First-principles data

HSE run on orthorhombic Zr5In in #65, (100) facet, 4.4 Å thin film finished: mean density of states in a window of roughly ±0.2 eV centred on E_F = 0.951 states/eV per atom
r²SCAN run on CaMgAu4In2 in R-3m, (11-20) surface, 11.9 Å film finished: mean density of states in a window of roughly ±0.2 eV centred on E_F = 0.323 states/eV per atom
optB88-vdW run on tetragonal Ta5Mo4Pt in #123, (101) facet, 9.5 Å thin film finished: mean density of states in a window of roughly ±0.2 eV centred on E_F = 0.872 states/eV per atom
rev-vdW-DF2 run on monoclinic HfZrTiTe6 in #8, 2D sheet, 1 layer thick finished: mean density of states in a window of roughly ±0.2 eV centred on E_F = 0.364 states/eV per atom
GGA-PBEsol run on tetragonal Sc2FeAl4Ge2 in #139, (001) facet, 9.4 Å thin film (remark: doubtful) finished: mean density of states in a window of roughly ±0.2 eV centred on E_F = 0.337 states/eV per atom
GGA-PBEsol run on Co4Al5Si in C2/m, (010) surface, 7.9 Å film finished: mean density of states in a window of roughly ±0.2 eV centred on E_F = 0.705 states/eV per atom
HSE run on La2IrPd in P4/mmm finished: mean density of states in a window of roughly ±0.2 eV centred on E_F = 0.389 states/eV per atom, mean Fermi velocity ⟨v_F⟩ = 7.557 10⁵ m/s
r2SCAN+SOC run on orthorhombic Ta2Pd in #69 finished: mean density of states in a window of roughly ±0.2 eV centred on E_F = 0.765 states/eV per atom, mean Fermi velocity ⟨v_F⟩ = 4.518 10⁵ m/s
LDA run on Ta3In, (110) film, about 7 Å thick finished: mean density of states in a window of roughly ±0.2 eV centred on E_F = 1.012 states/eV per atom
PBEsol+SOC run on Fe2Co3, (0001)-cut slab, roughly 8 Å in thickness, a {111} face of the cubic parent, outermost cobalt substituted with manganese finished: mean density of states in a window of roughly ±0.2 eV centred on E_F = 1.070 states/eV per atom, largest local magnetic moment (spin contribution) = 3.763 Bohr magnetons, magnitude of the largest atomic orbital magnetic moment = 0.077 Bohr magnetons
TM run on tetragonal YRh2B2C in #139, (100) facet, 9.4 Å thin film finished: mean density of states in a window of roughly ±0.2 eV centred on E_F = 0.305 states/eV per atom
GGA-PBEsol run on tetragonal Ba2Mn3As2O2 in #139, (100) facet, 3.9 Å thin film (remark: not the ground state) finished: mean density of states in a window of roughly ±0.2 eV centred on E_F = 0.557 states/eV per atom, spin polarisation of the electronic states near the Fermi level = -42.38 %, largest local magnetic moment (spin contribution) = 3.692 Bohr magnetons
BEEF-vdW run on Ti2TaFe in P4/mmm finished: mean density of states in a window of roughly ±0.2 eV centred on E_F = 0.861 states/eV per atom, mean Fermi velocity ⟨v_F⟩ = 3.249 10⁵ m/s
GGA-PBEsol run on tetragonal RhPt4Al5 in #83, (110) facet, 19.1 Å thin film finished: mean density of states in a window of roughly ±0.2 eV centred on E_F = 0.381 states/eV per atom
GGA-PBEsol run on Nb2WMo3 in Cmmm, (010) surface, 13.5 Å film (remark: doubtful) finished: mean density of states in a window of roughly ±0.2 eV centred on E_F = 0.627 states/eV per atom
r²SCAN run on Ca3MnGa3Ge2, (10-10)-cut slab, film thickness ~12 Å, plane indexed on the ordered lattice, Sr replacing the outermost Ca atoms finished: mean density of states in a window of roughly ±0.2 eV centred on E_F = 0.386 states/eV per atom, spin polarisation of the electronic states near the Fermi level = -16.71 %, largest local magnetic moment (spin contribution) = 3.928 Bohr magnetons
GGA-PBEsol run on ScPd5Ag2, (100)-cut slab, approximately 8 Å in thickness, {110}-oriented in the parent tetragonal frame, gold in place of the outermost silver finished: mean density of states in a window of roughly ±0.2 eV centred on E_F = 0.609 states/eV per atom
HSE run on monoclinic SrCa4Ag2 in #11, (100) facet, 7.7 Å thin film finished: mean density of states in a window of roughly ±0.2 eV centred on E_F = 0.614 states/eV per atom
HSE12 run on rhombohedral La2PtAl in #160, (11-20) facet, 13.6 Å thin film finished: mean density of states in a window of roughly ±0.2 eV centred on E_F = 0.555 states/eV per atom
GGA-PBEsol run on tetragonal Ta2WMn in #123 finished: mean density of states in a window of roughly ±0.2 eV centred on E_F = 0.567 states/eV per atom, mean Fermi velocity ⟨v_F⟩ = 5.116 10⁵ m/s, polycrystalline shear modulus in the Voigt-Reuss-Hill approximation = 96.06 GPa, Young's modulus (Voigt–Reuss–Hill average) = 256.3 GPa, elastic constant C11 = 412.2 GPa, elastic constant C12 = 192.2 GPa
HSE run on Ir2Co in C2/m finished: mean density of states in a window of roughly ±0.2 eV centred on E_F = 0.598 states/eV per atom, spin polarisation of the electronic states near the Fermi level = -0.91 %, largest local magnetic moment (spin contribution) = 2.356 Bohr magnetons
rev-vdW-DF2 run on tetragonal SrCuGaN in #129, (100) facet, 3.7 Å thin film (remark: doubtful) finished: mean density of states in a window of roughly ±0.2 eV centred on E_F = 0.293 states/eV per atom
r²SCAN run on TiIr2Ga in I4/mmm, (100) surface, 8.1 Å film (remark: doubtful) finished: mean density of states in a window of roughly ±0.2 eV centred on E_F = 0.611 states/eV per atom
LDA run on tetragonal CaCuBi in #129 finished: mean density of states in a window of roughly ±0.2 eV centred on E_F = 0.127 states/eV per atom